Computed values

At the DFT-r2SCAN level, As on P's site at the P core of the 90° Shockley partial in InP (F-43m) (Burgers vector 1/6⟨112⟩, line along ⟨110⟩, glide plane (111), core structure: glide set, with the double-period reconstruction, one defect per 16.7 Å of line) shows a d_NN(As), bulk, q = 0 of 2.62 Å, a Lowdin charge of As, bulk defect in charge state 0 of -0.26 e and a bulk defect relaxation volume (q = 0) of 5.1 Å³.